## CH₃C(CH₃)N adsorbed on the Co(0001) surface
rev-vdW-DF2 results
nearest surface Co distance from adsorbate C: 2.33 Å
nearest surface Co distance from adsorbate N: 1.88 Å
intra-adsorbate C–C bond length: 1.51 Å
intra-adsorbate C–N bond length: 1.33 Å

## CH₃CH(CH₃)NCCHNC(CH)CH₃ adsorbed on the Al/Co-terminated CoAl(110) surface
rev-vdW-DF2 results
remark: the program warned about an electronic state
nearest surface Co distance from adsorbate C: 1.88 Å
nearest surface Al distance from adsorbate C: 2.26 Å
nearest surface Al distance from adsorbate N: 1.99 Å
nearest surface Co distance from adsorbate N: 2.05 Å
maximum C-C bond length within the adsorbate: 1.53 Å
longest carbon-nitrogen bond length in the adsorbate: 1.49 Å

## CH₂CNHCH adsorbed on the Co/Si-terminated CoSi(100) surface
rev-vdW-DF2 results
nearest surface Co distance from adsorbate C: 1.85 Å
nearest surface Si distance from adsorbate C: 1.86 Å
longest carbon-hydrogen bond length in the adsorbate: 1.10 Å
longest carbon-nitrogen bond length in the adsorbate: 1.42 Å
intra-adsorbate N–H bond length: 1.02 Å
intra-adsorbate C–C bond length: 1.41 Å

## CH₃CO(ads) on CoSi₂(111) with Si termination
rev-vdW-DF2 results
nearest surface Co distance from adsorbate C: 1.88 Å
nearest surface Si distance from adsorbate C: 2.38 Å
nearest surface Si distance from adsorbate O: 1.79 Å
intra-adsorbate C–H bond length: 1.10 Å
intra-adsorbate C–C bond length: 1.50 Å
intra-adsorbate C–O bond length: 1.32 Å